{"compound": "interstitial O near the interface of SiO2 on the polar faces of 4H-SiC", "system": "0.6 Å into the amorphous SiO2 from interface 2, the C face, (000-1), of 4H-SiC against SiO2, bonded to 2 Si at charge 0, bonded to 2 Si at charge -2", "method": "DFT-r2SCAN", "remark": "one site in one model; a metastable level in HSE06; includes a wider rearrangement of the stack; its rebonding leaves an atom further out short of a bond; the defect moves or rebonds away from this site; the same calculation in HSE06 missed its lab check", "E(0/-1) − E_V in terms of the 4H-SiC valence band edge [eV]": 2.40}